{"formula": "Ru(10-15) with adsorbed CH₃CH(CH₃)CH(CH₃)CH₃", "xc": "detailed balance with unit sticking on r²SCAN+rVV10//rev-vdW-DF2", "remark": "the same calculation in rev-vdW-DF2 missed its lab check on binding energies", "log₁₀ of the desorption rate coefficient in s⁻¹ at 200 °C": 4.0, "log₁₀ of the desorption rate coefficient in s⁻¹ at 300 °C": 6.2, "log₁₀ of the desorption rate coefficient in s⁻¹ at 400 °C": 7.7}